Calculated properties

When Nb4SiBi2 [I4/mcm, No. 140] is calculated with GAM, the density of electronic states g(E) within roughly 0.4 eV on either side of the Fermi level is 0.618 states/eV per atom.
When a neutral v_Ta center in V3WTa2C6 [C2/m, No. 12] (24-atom simulation cell) is calculated with HSEsol, the density of electronic states g(E) within roughly 0.4 eV on either side of the Fermi level is 0.294 states/eV per atom.
We ran r2SCAN+rVV10 on Co substituting for Fe in Sc3FeSi3 [C2/m] (1 in 6) and found that its density of electronic states g(E) within roughly 0.4 eV on either side of the Fermi level is 0.568 states/eV per atom.
We ran rMS-RPBEl on Cs substituting for Ba in Ba2IrGaN [P4/mmm] (1 in 12) and found that its density of electronic states g(E) within roughly 0.4 eV on either side of the Fermi level is 0.590 states/eV per atom.